DFT results

ωB97X-D3(BJ) run on gas-phase protolysis Si(CH3)3(N(CH3)2) + N2H4 → Si(CH3)3(NHNH2) + HN(CH3)2 finished: bond length r(Si–N) (reactant 1, reacting bond) = 1.74 Å, MBO of the reacting Si–N bond in reactant 1 = 1.07, first reactant's Hirshfeld charge on silicon = 0.41 e, R_H–N (reacting bond in reactant 2) = 1.02 Å, second-reactant Mayer bond order for the H–N bond that undergoes reaction = 0.99
ωB97M-V//ωB97X-D3(BJ) run on gaseous Ru(cyclo[C(CHCH3)CHCHCHCHCH])(CH2CHCHCH2) finished: 2S + 1 of the lowest-energy spin state = 2